{"formula": "gas-phase formation of SiHCl2I and AlHI2 from SiH2Cl2 and AlI3 via ligand exchange", "xc": "transition-state theory with Eckart tunneling on r2SCAN-D4//ωB97X-D3(BJ)", "remark": "not checked against measurements", "log10 of the bimolecular rate constant in cm³/(molecule·s) at 100 °C (high-pressure limit)": -25.3, "log10 of the bimolecular rate constant in cm³/(molecule·s) at 200 °C (high-pressure limit)": -23.2, "log10 of the bimolecular rate constant in cm³/(molecule·s) at 300 °C (high-pressure limit)": -21.9, "log10 of the bimolecular rate constant in cm³/(molecule·s) at 400 °C (high-pressure limit)": -20.9}
{"formula": "gaseous SnCl2(PMe3)", "case": "name: dichloro(trimethylphosphine)tin", "xc": "binary-encounter-Bethe (BEB) theory on Hartree-Fock orbitals with an ωB97M-V threshold", "remark": "not checked against measurements", "total electron-impact ionization cross section at 10 eV [Å²]": 0.488, "total electron-impact ionization cross section at 12 eV [Å²]": 1.39, "total electron-impact ionization cross section at 15 eV [Å²]": 4.12, "total electron-impact ionization cross section at 20 eV [Å²]": 9.27, "total electron-impact ionization cross section at 30 eV [Å²]": 16.3, "total electron-impact ionization cross section at 50 eV [Å²]": 21.6}
{"formula": "cubic SrTiO3", "sg": "Pm-3m", "case": "Ru on Ti's site", "xc": "HSE06", "remark": "a charge may not be stable", "max. stable charge state q [e]": 4}
{"formula": "dissociative electron ionisation of an isolated TiOBr molecule giving neutral TiO, Br⁺ and 2 outgoing electrons", "xc": "CCSD(T)//ωB97X-D3(BJ)", "remark": "not checked against measurements; some of this molecule's thresholds have a large triples correction", "thermodynamic threshold (T = 0 K) [eV]": 15.69}
{"formula": "aminated (001) monoclinic HfO2 covered by 3.8 bridging NH2 and 3.8 bridging OH per square nanometre", "case": "etch step *Hf + *NH2 + HBr(g) → *Hf-Br + NH3(g) (HBr turning NH2 into NH3), 1.06 nm² cell", "xc": "RPBE//r2SCAN+rVV10", "remark": "not checked against measurements; the surface is metastable, as it has a lower form", "reaction energy from the separated reactants to the separated products [eV]": -0.62, "reaction energy from the separated reactants to the separated products, at the best site found [eV]": -0.50, "E(adsorbed products) − E(separated reactants) [eV]": -0.88}
{"formula": "InMe3 adsorbed on Si(100)-(2×1), with one NH2 and one H on each dimer, and every NH2 on the same side of the row", "case": "coverage 0.85 per nm², intact", "xc": "r2SCAN+rVV10", "adsorbate net charge from Bader analysis [e]": -0.09, "vacuum level shift upon adsorption [eV]": 0.66}
{"formula": "paired Sc_Ga substituents at the 180° DW on (10-10) in wz-GaN", "case": "the zigzag inversion boundary IDB*, charge 0, defect at (0.333, 0.667, 0) and (-0.333, 0.333, -0.5) of the non-polar parent's cell, one defect per 99 Å² of wall, wall moving held flat", "xc": "r2SCAN on r2SCAN+rVV10 geometries", "remark": "not checked against measurements", "overall barrier to wall passage through the defect, lower-barrier direction [eV]": 3.640, "overall migration barrier of the domain wall past the defect in the harder direction [eV]": 3.666, "activation energy for motion of an equal area of pristine domain wall [eV]": 3.418}
{"formula": "molybdenum", "sg": "Im-3m", "case": "Cl bound to a monovacancy, Cl next to 9 Mo, including the vacancy's formation, Cl taken from Cl2 gas", "xc": "r2SCAN", "remark": "not checked against measurements", "E_sol (no ZPE) [eV]": 3.18, "solution energy E_sol including zero-point energy [eV]": 3.20}
{"formula": "clean W(110)", "case": "HfCl4 adsorbed on a full inhibitor layer of ethanethiol (bound by EtSH → C2H5S* + ½ H2; 6.1 per nm²), less one molecule per cell,, 1.48 nm² cell, gas at 10 Pa", "xc": "transition-state theory on r2SCAN+rVV10", "remark": "not checked against measurements; it binds more strongly between the inhibitors; rates may be too high at low temperature; with estimated vibrations", "log10(equilibrium coverage) of the molecularly adsorbed species at 250 °C, as a fraction of sites and with reactions neglected": -8.3}
{"formula": "entrance-channel complex of the gas-phase MoO2Br2 + SiF(OSiH3)3 → MoO(OSi(OSiH3)3)Br2F reaction", "case": "singlet; second reactant: a molecular model of a fluoride; surface modeled: silica", "xc": "PW6B95-D3(BJ)//ωB97X-D3(BJ)", "remark": "not checked against measurements", "enthalpy minus the summed enthalpies of the isolated reactants, all at 298 K [kJ mol⁻¹]": -32.9}
{"formula": "amorphous Ga2O3", "case": "Ga atom (neighbours O at 1.85, 1.89, 1.91 and 2.28 Å; H at 1.59 Å; nearest metal Ga at 2.91 Å; 1.59 Å from the defect) at an O vacancy holding one H (charge +1; as H on metal; the missing O was bonded to 3 Ga; nearest metals Ga at 1.8 Å, Ga at 2.0 Å, Ga at 2.3 Å, Ga at 3.1 Å and Ga at 3.2 Å)", "xc": "HSE06 ΔSCF on r2SCAN geometries", "remark": "not checked against measurements; a learned potential made the glass; without the cell's charged background, about 0.2 eV higher per unit of positive charge", "Ga 2p core-level shift (CLS) from the mean Ga binding energy in the pristine film [eV]": -0.38}
{"formula": "lanthanum and fluorine co-doped monoclinic Hf0.5Zr0.5O2 (P21/c) with cation-site and anion-site dopant fractions of 6.25% and 3.12% respectively", "case": "stress-free, one quasi-random Hf15Zr15La2O62F2 cell", "xc": "LDA", "remark": "not checked against measurements", "ΔE relative to the polar Pca2_1 phase [meV per formula unit]": -24.7}
{"formula": "amorphous In2O3", "case": "O atom (bonded to 3 In; to 4 In without the defect; 2.76 Å from the defect) at an O vacancy holding one H (charge +1; as H on metal; the missing O was bonded to 4 In; nearest metals In at 1.9 Å, In at 2.2 Å, In at 2.3 Å, In at 2.5 Å and In at 3.7 Å)", "xc": "r2SCAN", "remark": "such values missed their lab check; a learned potential made the glass; the sign means little, as η is near 1", "¹⁷O QCC (C_Q) [MHz]": -3.71, "asymmetry parameter of the nuclear quadrupole interaction": 1}
{"formula": "hydroxylated α-Al2O3(0001) slab bearing 15.3 bridging OH per square nanometer of surface", "case": "band of the umbrella of CH3 bonded to Si (3 modes per cell) at the reacting site after the step O-H* + SiMe3Cl → O-SiMe3* + HCl, 1.4 nm² cell", "xc": "r2SCAN+rVV10", "remark": "such values missed their lab check in r2SCAN+rVV10; the product may have lower forms", "intensity-weighted centroid of the harmonic frequencies [cm⁻¹]": 1246, "harmonic frequency ω of the deuterated analog (D for H) [cm⁻¹]": 991}
{"formula": "AlN(0001), with NH2 on three in four of the top Al atoms and NH3 on the rest", "case": "surface Al atom (bonded to 3 N, and to Cl of the adsorbate; 2.0 Å below the adsorbate-free surface's top heavy atom) beside reacted SiCl4 (split into Cl3H2NSi (with NH2 from the slab, with no bond to the surface) and Cl (on Al)), coverage 1.00 per nm²", "xc": "HSE06 ΔSCF on r2SCAN+rVV10 geometries", "remark": "its lab check passed, but had no case like this; the slab has an unscreened polarization field; the slab's own field lowers the top's lines by roughly 0.55 eV against the substrate's; its calibration, in a metal, may not carry over; other products may be lower", "Al 2p3/2 BE (vs. E_vac of the adsorbate-free surface, one-point calibration to experiment) [eV]": 77.48}
{"formula": "interstitial H in amorphous Ga-Zn oxide (Ga:Zn = 1:1)", "case": "charge +1, as a hydroxyl whose O is bonded to Ga at 1.88 Å, Zn at 2.09 Å, with the next O 1.93 Å from H", "xc": "r2SCAN", "remark": "a learned potential made the glass; this method's wavenumbers just missed their lab check", "harmonic O–H stretch wavenumber [cm⁻¹]": 3476, "d_O-H [Å]": 0.978, "Bader charge on H [e]": 0.61}
{"formula": "electron-impact ion-pair formation from gas-phase WF2(OH) yielding WF2⁺ and OH⁻", "xc": "CCSD(T)//ωB97X-D3(BJ)", "remark": "not checked against measurements; a ground state's spin is unsure", "thermodynamic threshold (T = 0 K) [eV]": 11.06}
{"formula": "polar orthorhombic (Pca21) ZrO2 with Sr on 3.12% of the cation sites and compensating vacancies on 1.56% of the O sites", "case": "(111) film at +1% biaxial strain, one quasi-random Zr31SrO63 cell, lowest unconstrained path found for polarization reversal in 32 formula units", "xc": "HSE06 on r2SCAN+rVV10 geometries", "remark": "not checked against measurements", "energy barrier for polarization reversal [meV per formula unit]": 22.0}
{"formula": "MgCl2(s)", "sg": "R-3m", "case": "etch reaction MgCl2(s) + 2 iPrOH(g) → Mg(OiPr)2(g) + 2 HCl(g)", "xc": "HSE06-D3(BJ)//r2SCAN+rVV10", "remark": "only r2SCAN+rVV10 has a lab check's verdict", "overall ΔE per removed atom [eV]": 4.57}
{"formula": "amorphous In-Zn oxide (In:Zn = 2:1)", "case": "O atom (bonded to 4 In at 2.07 to 2.30 Å), defect-free, quenched sample 1", "xc": "LAK on r2SCAN geometries", "remark": "such values missed their lab check; a learned potential made the glass", "¹⁷O QCC (C_Q) [MHz]": -1.53}
{"formula": "Mn solute at the Σ7(321)[-111] STGB of fcc Ir", "case": "substituting for Ir 0.5 Å from the boundary plane, one solute atom per 0.83 nm²", "xc": "r2SCAN", "remark": "this method missed its lab check", "segregation energy from substitutional solution in bulk iridium (negative when the solute is bound) [eV]": 0.25}
{"formula": "gas-phase reaction Ru(chd)(CO)3 → Ru(chd)(CO)2 + CO", "case": "chd: 1,3-cyclohexadiene", "xc": "PBE0-D3(BJ)", "remark": "this method missed its lab check", "reaction enthalpy for bond cleavage at 298 K [kJ mol⁻¹]": 177.6, "ΔrS(298 K, 1 bar) [J/(mol K)]": 162}
{"formula": "amorphous Si3N4 film surface with NH2 and NH site densities of 4.3 and 4.3 nm⁻², respectively", "case": "Mo(CO)6 adsorbed on a full inhibitor layer of 2,2,6,6-tetramethyl-3,5-heptanedione (enol) (bound by Hthd + NH2* → C11H19O2* + NH3; 1.7 per nm²), 1.16 nm² cell", "xc": "transition-state theory on ωB97M-V//r2SCAN+rVV10", "remark": "not checked against measurements; one patch of a glass that a learned potential made; the slab has a lower form; with estimated vibrations", "log10 of the molecular desorption rate constant in s⁻¹ at 150 °C": 11.8, "log10 of the molecular desorption rate constant in s⁻¹ at 250 °C": 12.7}
{"formula": "gas-phase dissociative electron attachment e⁻ + CHCl=CHCl → CHClCCl + H⁻", "case": "parent molecule: (Z)-1,2-dichloroethylene", "xc": "PBE0-D3(BJ)//ωB97X-D3(BJ)", "remark": "not checked against measurements", "thermodynamic threshold (T = 0 K) [eV]": 3.91}
{"formula": "gas-phase reaction ZrEt(NMe2)3 → ZrH(NMe2)3 + C2H4", "xc": "transition-state theory on ωB97M(2)//PBE0-D3(BJ)", "remark": "not checked against measurements", "log10 of the high-pressure-limit unimolecular rate constant k∞ in s⁻¹ at 200 °C": -3.0, "log10 of the high-pressure-limit unimolecular rate constant k∞ in s⁻¹ at 300 °C": -0.3, "log10 of the high-pressure-limit unimolecular rate constant k∞ in s⁻¹ at 400 °C": 1.7}
{"formula": "phosphorus-doped SiGe (F-43m) with a dopant concentration of 3.7×10²⁰ atoms/cm³ (1.56% of the germanium replaced)", "case": "ordered alloy, periodic array of neutral dopants, at the undoped r2SCAN lattice, no spin-orbit coupling", "xc": "LAK on r2SCAN geometries", "remark": "not checked against measurements", "ratio of free-electron concentration to dopant concentration": 1}
{"formula": "monoclinic β-Ga2O3 (C2/m) with 8.33% of the Ga atoms replaced by Nb (3.2×10²¹ cm⁻³)", "case": "periodic array of neutral dopants, site beside 6 O, at the undoped r2SCAN lattice, site symmetry m, no spin-orbit coupling", "xc": "r2SCAN", "remark": "not checked against measurements; dopant states pin the Fermi level, so the carrier count is an estimate", "band velocity relative to the undoped band's (corrected for the array's band folding, conduction band, at the level that 0.5 electrons per dopant would reach)": 0.88, "spectral weight kept by the unfolded band (conduction band, at the level that 0.5 electrons per dopant would reach) [%]": 78, "share of the band on Nb (conduction band, at the level that 0.5 electrons per dopant would reach) [%]": 11, "share of the band on the replaced atom before doping (conduction band, at the level that 0.5 electrons per dopant would reach) [%]": 4.1}
{"formula": "fluorite cerium dioxide", "case": "P incorporated on the Ce sublattice (P_Ce), with the pure elements as reservoirs", "xc": "r2SCAN with HSE06 band edges", "remark": "not checked against measurements", "midgap formation energy [eV]": 5.06, "most stable charge state with the Fermi level at midgap [e]": 1}
{"formula": "amorphous SiO2 with a surface OH density of 4.1 nm⁻²", "case": "etch step (*O)SiF3 + PF3(g) → *OPF2 + SiF4(g) (PF3 breaking the last Si-O back bond; once the site has reacted with 2 HF), at the Si that starts bonded to F at 1.56, F at 1.57, F at 1.57 and O at 1.60 Å, whose 1.60 Å bond breaks, 1.45 nm² cell", "xc": "r2SCAN+rVV10", "remark": "not checked against measurements; one patch of a glass that a learned potential made; one site of one small amorphous model; the surface is metastable, as it has a lower form", "adsorption energy E_ads before reaction (negative = exothermic) [eV]": -0.39, "reaction energy from separated reactants to separated products [eV]": 0.41, "reaction energy from separated reactants to separated products at the most favorable site found [eV]": 0.07, "final-state energy relative to the separated reactants (products still adsorbed) [eV]": 0.08}
{"formula": "reaction of adsorbed NH3 with adsorbed I to form adsorbed NH2 and adsorbed HI on the Si-terminated (111) facet of NiSi2", "xc": "optB88-vdW//rev-vdW-DF2", "remark": "the same calculation in rev-vdW-DF2 missed its lab check; a lower minimum lies just before the saddle", "activation energy relative to the separately adsorbed reactants [eV]": 1.08}
{"formula": "Ge", "sg": "Fd-3m", "case": "recoiling Ge atom, bonded to 4 Ge, 144-atom cell at 0 K, kicked along [-1 -0.52 -0.09], 43° from pointing at a bonded neighbour, on a line that passes 1.2 Å from the Ge atom 3.8 Å ahead, one trajectory after a recoil of 17.2 eV", "xc": "r2SCAN molecular dynamics", "excess potential energy over the defect-free crystal at t = 62.21 fs [eV]": 10.76, "excess potential energy over the defect-free crystal at t = 87.85 fs [eV]": 10.14, "excess potential energy over the defect-free crystal at t = 131.15 fs [eV]": 13.78, "excess potential energy over the defect-free crystal at t = 198.65 fs [eV]": 14.27, "excess potential energy over the defect-free crystal at t = 301.12 fs [eV]": 11.79, "excess potential energy over the defect-free crystal at t = 447.12 fs [eV]": 11.49}
{"formula": "polar orthorhombic (Pca21) ZrO2 with Ce on 6.25% of the cation sites, with the dopants filling adjacent cation planes in turn, normal to the polar phase's c axis", "case": "stress-free, Zr30Ce2O64 cell", "xc": "HSE06", "remark": "not checked against measurements", "a [Å]": 5.287, "lattice constant b [Å]": 5.084, "lattice parameter c [Å]": 5.108}